Simulation summary

Compound, Symmetry, Case, Theory, Remark, Computed minimum direct energy gap [eV]
Cu2Al2SeSTe2, C2, +1.5% uniaxial strain along [010], r2SCAN, -, 1.162
Be2CaN2, I4/mcm, -, MN12-SX, -, 4.075
sodium yttrium sulfide, R-3m, -, LDA, -, 2.861
Cu2HgS2SeSiTe, Cm, "-1.5% [100] uniaxial strain, lateral dimensions fixed", PBEsol+D3(BJ), -, 0.491
AgSO3, P21/m, -, HSEsol, doubtful: this method may have relaxed the cell to another structure than the given one, 3.422
Ba2SnTe3, P-3m1, -, LDA, -, 1.315
As4ClKO6, P6/mmm, -, PBEsol, -, 3.333
Mg2Hg3Zn3Se8, P3m1, -, B1WC, -, 0.856